Simulation summary

Calculations on CH4 adsorbed on α-cristobalite SiO2(101) with 4.9 Cl per nm² (coverage 0.61 × 10¹⁴ cm⁻², molecular state) with r²SCAN+rVV10 yield a shortest nonbonded C···Cl distance between adsorbate C and surface Cl of 3.53 angstrom and a maximum adsorption-induced C–H bond length change of 0.001 angstrom.